crystal, space group, case, functional, remark, surface energy γ [J m⁻²]
TiTaC, P3m1, "(11-20) surface, 10.7 Å film", DFT-PBE, doubtful: it includes the strain energy of another functional's geometry, 2.98